| Crystal | Space group | Functional | Hyperbolic spectral bandwidth Δ(ħω) [eV] | Absorptive part ε2 of the interband dielectric function averaged from 800 to 2500 nm |
|---|---|---|---|---|
| Ba-Au-In compound Ba₂AuIn₅ | Cmcm, orthorhombic | r2SCAN | 0.00 | 40 |
| Sc4PdAl3 | P4/mmm | r2SCAN | 0.00 | 30 |